compound	system	theory	remark	stable charge state at the a-In2O3 VBM [e]	stable charge state at the CBM of amorphous In2O3 [e]
Sn on In's site with added F near the interface of amorphous HfO2 on amorphous In2O3	6.6 Å into the amorphous In2O3 from interface 1	HISS	one site in one model; shallow levels aren't counted; the passivant doesn't stay bonded at the defect; includes a wider rearrangement of the stack	2	0.00